Calculated properties

| formula | space group | case | functional | remark | result |
|---|---|---|---|---|---|
| Cu2O(100) model of the Cu native oxide, with 5.6 bridging OH sites per nm² | - | reaction O-H* + HfCl4 → O-HfCl3* + HCl at a full inhibitor layer of 3-hexyne (bound by hexyne + H* → C6H11*; 2.8 per nm²), less one molecule per cell,, A = 1.43 nm², P = 10 Pa | transition-state theory on optB88-vdW//r2SCAN+rVV10 | not checked against measurements; an unconfirmed saddle; other bonds change too; with estimated vibrations | activation energy for reaction out of the adsorbed state from the Arrhenius equation at 250 °C 0.16 eV; log k (base 10, k in s⁻¹) for the surface reaction from the adsorbed state at 250 °C 11.6; log10(k_rev/s⁻¹) at 250 °C 11.9; lg of the reactive collision probability at the surface at 250 °C 0.0 |
| amorphous InGaZnO4 of low density (5.24 g/cm³) | - | O atom (bonded to 1 In, 1 Ga and 2 Zn; 2.94 Å from the defect) at an O vacancy holding one H (charge -1; as H on metal; the missing O was bonded to 1 Ga and 2 Zn; nearest metals Zn at 1.6 Å, Ga at 1.7 Å, Zn at 2.1 Å, Zn at 2.8 Å and Zn at 3.7 Å) | LAK on r2SCAN geometries | such values missed their lab check; a learned potential made the glass; it may ionize in a larger cell; metals trap two of the electrons, and in HSE06 such forms are almost never as stable as charge +1; the sign means little, as η is near 1 | ¹⁷O quadrupole coupling C_Q (eQV_zz/h) 3.30 MHz |
| gaseous TiCp(OH)3⁻ | - | doublet, anion of: (cyclopentadienyl)trihydroxotitanium | ωB97X-D3(BJ) | - | lowest Hirshfeld spin on a single OH ligand 0.00; highest sum of Hirshfeld atomic spin populations over one hydroxo ligand 0.04 |
| gaseous ZnC11H27N3O, the monomer of Zn2(C10H24N3O)2(Me)2 (C10H24N3O has SMILES CN(C)CC([O-])(CN(C)C)CN(C)C) | - | from the crystal with space group P21/c, 2 formula units per primitive cell | rev-vdW-DF2 | - | net dipole moment 3.43 D |
| B3 aluminium arsenide | - | W_i | r2SCAN with HSE06 band edges | a lower state may be missing; a charge may not be stable | upper limit of the stable charge-state range 3 e |
| the reaction CH3C(CH3)N* → CH3C(CH2)N* + H* on Mo(110) | - | - | r2SCAN+rVV10//rev-vdW-DF2 | the same calculation in rev-vdW-DF2 missed its lab check | forward barrier Ea,fwd, referenced to the adsorbed reactant 0.51 eV |
| wolfram | Pm-3n | Cu_i | r2SCAN meta-GGA | not checked against measurements | Cu defect formation energy (reference: elemental bulk Cu) 6.02 eV |
| clean (110) surface of NiAl | - | W atom (bonded to 5 Cl, and to Ni of the surface) of intact adsorbed WCl5, areal coverage of 1.08 per square nanometer | RPBE ΔSCF on r2SCAN+rVV10 geometries | its lab check passed, but had no case like this; its calibration, in a metal, may not carry over; about the mean of a spin-split line; less sure for a transition metal in a compound | EB(W 4f7/2) (EF = 0, calibrated to one experimental line) 31.87 eV |